## antimony oxybromide, 2D form
LDA results
maximum zone-centre phonon frequency ω_max of the modelled cell: 536.3 1/cm